First-principles data

ScBe₅ [No. 191] was studied in RPBE, where its ΔH_f equals -0.2 eV/atom.